DFT results

Rb₂Cd₂Se₂S (space group C2/m, #12) / r2SCAN+rVV10 / formation enthalpy: -1.07 eV atom⁻¹
LaMg₆Ni₆ (space group Immm, #71) / r2SCAN / formation enthalpy: -0.10 eV atom⁻¹
TiMn2Pt3 (space group Cmmm) / r2SCAN / formation enthalpy: -0.82 eV atom⁻¹
HfFe6Ge6-type LuV₆Sn₆ / r2SCAN / formation enthalpy: -0.24 eV atom⁻¹